Computed values

Compound; Symmetry; Functional; Remark; Calculated electronic band gap [eV]
monoclinic S2 Tb1; P21/c; HSE06; 4f levels left out; 1.1
CuIrS4; P21/c; HSE06; -; 0.0
monoclinic O7 Ti2 Y2; C2/m; GW (G₀W₀@r2SCAN); -; 6.4
rhombohedral H6 Li4 Os1; R-3c; GW (G₀W₀@r2SCAN); -; 4.7